Computed values

Ir3OsMo3 [P6_3/m] / r2SCAN+rVV10 / G: 174 GPa / modulus of elasticity: 448 GPa
NbSnS2 [R-3m] / r2SCAN+rVV10 / density: 5.38 g/cm3 / ΔE vs. competing phases: 108 meV per atom / cohesive energy Ec: 5.01 eV atom⁻¹ / N(EF): 0.58 per eV per atom [experiment: NbSnS2 (P63/mmc): density = 5.51 g/cm³ (X-ray density, X-ray powder diffraction)]
La2ThTe5 [Pnma] / r2SCAN / calculated Eg^dir: 0.97 eV
AlSc3Mn2O8 [P4_332] / r2SCANh / calculated electronic band gap: 4.26 eV